Computed values

HSE06 at r2SCAN's lattice run on zinc-blende GaAs [F-43m], interstitial H, charge +1, C3v symmetry finished: bond length H-As (at the defect, 64-site cell, one k-point) = 1.529 Å